Calculated properties

Si₃H₈ adsorbed at 4.8 CH₃ nm⁻² precoverage on the Si-terminated tetragonal WSi₂(112) surface, surface cell area 1.24 nm²
functional: r²SCAN+rVV10//rev-vdW-DF2
remark: the same calculation in rev-vdW-DF2 missed its lab check on clean surfaces
adsorption energy, with more negative values meaning stronger binding: -0.39 eV
adsorption energy penalty vs. the clean surface (positive = weaker binding): 0.14 eV

RuCp2 adsorbed on AlN(10-10), with one F on each top Al and one H on each top N, 1.08 intact molecules per nm²
functional: RPBE-D3//r²SCAN+rVV10
remark: not checked against measurements
Ead (negative values indicate attraction to the surface): -0.47 eV

Al(hfac)I2 adsorbed on Al/Cu-terminated η2-CuAl(001) (axes b < c < a), hfac: hexafluoroacetylacetonate
functional: optB88-vdW//rev-vdW-DF2
remark: the same calculation in rev-vdW-DF2 missed its lab check
adsorption energy, with more negative values meaning stronger binding: -3.23 eV
E_form (ref. Al(s), HI(g), H₂O(g), CH₄(g), HF(g), H₂(g)): 2.35 eV

(CH₃)₃CNH₂ coadsorbed with acac on Rh(111) (acac preadsorbed at 1.9 nm⁻²), 1.57 nm² cell, acac: acetylacetonate
functional: r²SCAN+rVV10//rev-vdW-DF2
remark: the same calculation in rev-vdW-DF2 missed its lab check on clean surfaces; the slab's lower magnetic state isn't used
adsorption energy, with more negative values meaning stronger binding: -1.58 eV

Nb(CH₃)₃Cl₂ adsorbate on the Si termination of NbSi₂(101̄2) with an existing N(CH₃)₂ adlayer (3.3 N(CH₃)₂ nm⁻²), surface cell area 1.53 nm²
functional: optB88-vdW//rev-vdW-DF2
remark: the same calculation in rev-vdW-DF2 missed its lab check on clean surfaces; the layer rearranges into a higher form than its reference, and a lower one may exist; the search may have missed a lower arrangement of the layer
adsorption energy, with more negative values meaning stronger binding: -0.76 eV
adsorption energy penalty vs. the clean surface (positive = weaker binding): 0.80 eV

Al(CH3CH(CH2)CH3)2I adsorbed on Al/Cu-terminated θ-CuAl2(101)
functional: rev-vdW-DF2
remark: this method missed its lab check; some starts fell apart, so it may be short-lived
adsorption energy, with more negative values meaning stronger binding: -1.48 eV
formation energy taking Al(s), CH₄(g), HI(g) and H₂(g) as the reference states: 2.62 eV

adsorbed SiHCl₃ on Si-terminated TaSi₂(101̄2) carrying 7.9 pre-adsorbed Br per nm², surface cell area 1.53 nm²
functional: r²SCAN+rVV10//rev-vdW-DF2
remark: the same calculation in rev-vdW-DF2 missed its lab check on clean surfaces; the surface itself rearranges; the layer has a lower arrangement that the search missed; may include a further rebuilding of the surface
adsorption energy, with more negative values meaning stronger binding: -0.37 eV

adsorbed HCOOH on the ruthenium (0001) surface already bearing 1.9 methylcyclopentadienyl groups per square nanometer, surface cell area 1.59 nm²
functional: RPBE//rev-vdW-DF2
remark: the same calculation in rev-vdW-DF2 missed its lab check on clean surfaces
adsorption energy, with more negative values meaning stronger binding: -0.03 eV